## V_Al near the SiO$_2$/Al$_{0.25}$Ga$_{0.75}$N interface on the polar faces of Al$_{0.25}$Ga$_{0.75}$N, 5.9 Å into the Al0.25Ga0.75N from interface 1, the metal face, (0001), of Al0.25Ga0.75N against SiO2, at a site bonded to 4 N
hybrid DFT (HSE06) results
remark: one site in one model; a broken-symmetry spin state; this method missed its lab check
transition level above valence band of Al0.25Ga0.75N (0/-1): 1.09 eV
transition level below conduction band of Al0.25Ga0.75N (0/-1): 2.63 eV
transition level above valence band of amorphous SiO2 (0/-1): 1.99 eV
transition level below conduction band of amorphous SiO2 (0/-1): 5.49 eV